DFT results

Formula & Symmetry & System & Theory & Calculated smallest direct gap [eV] & Energy relative to the unstrained cell [meV/atom] & Mean in-plane stress, positive in tension [GPa] \\
\hline
K2Na2Te4Ti & C222, No. 21 & -2% biaxial strain in the (100) plane & HSE06 & 2.102 & 1.491 & -0.286 \\